Calculated properties

| compound | system | method | remark | result |
|---|---|---|---|---|
| free-standing TiO$_2$(001) thin film (rutile, P42/mnm, 10 cation layers) | 2×2 lateral cell, per face 2 × 3 O taken out and 2 × 2 N put in their place, per 84 Å² cell | r2SCAN+rVV10 | not checked against measurements | bulk-referenced out-of-plane strain between cation planes 1 and 2 (labeled from the higher-vacuum-level side) 15.9 %; bulk-referenced out-of-plane strain between cation planes 2 and 3 (labeled from the higher-vacuum-level side) -12.2 %; bulk-referenced out-of-plane strain between cation planes 3 and 4 (labeled from the higher-vacuum-level side) 9.3 %; bulk-referenced out-of-plane strain between cation planes 4 and 5 (labeled from the higher-vacuum-level side) -6.2 %; bulk-referenced out-of-plane strain between cation planes 5 and 6 (labeled from the higher-vacuum-level side) 4.4 %; bulk-referenced out-of-plane strain between cation planes 6 and 7 (labeled from the higher-vacuum-level side) -0.7 % |
| Pca2_1 Hf$_{0.5}$Zr$_{0.5}$O$_2$ (101) slab in vacuum (8 cation layers) | [001] polar axis, Hf and Zr on alternating atomic planes, NH$_3$ adsorbed on both surfaces at 1 per 37 Å² each | r2SCAN+rVV10 | not checked against measurements; it may have no barrier to the lower form; only metastable | deviation of the cation interplanar spacing d_1,2 from its bulk value (planes indexed from the surface with positive polarization charge) -17.9 %; deviation of the cation interplanar spacing d_2,3 from its bulk value (planes indexed from the surface with positive polarization charge) 7.2 %; deviation of the cation interplanar spacing d_3,4 from its bulk value (planes indexed from the surface with positive polarization charge) -1.7 %; deviation of the cation interplanar spacing d_4,5 from its bulk value (planes indexed from the surface with positive polarization charge) 2.2 %; deviation of the cation interplanar spacing d_5,6 from its bulk value (planes indexed from the surface with positive polarization charge) 0.4 %; deviation of the cation interplanar spacing d_6,7 from its bulk value (planes indexed from the surface with positive polarization charge) 5.2 % |
| (111) slab in vacuum with 5 cation layers cleaved from bulk cubic HfO$_2$ (space group P-43m) | H$_2$O coverage of 4 per 44 Å² on each side | r2SCAN+rVV10 | not checked against measurements; the film left that phase as it relaxed, and what it became depends on the search; some molecules are loosely bound and turn easily; sensitive to the arrangement of H | bulk-referenced out-of-plane strain between cation planes 1 and 2 (labeled from the higher-vacuum-level side) 1.5 %; bulk-referenced out-of-plane strain between cation planes 2 and 3 (labeled from the higher-vacuum-level side) 1.8 %; bulk-referenced out-of-plane strain between cation planes 3 and 4 (labeled from the higher-vacuum-level side) 1.9 %; bulk-referenced out-of-plane strain between cation planes 4 and 5 (labeled from the higher-vacuum-level side) 2.1 % |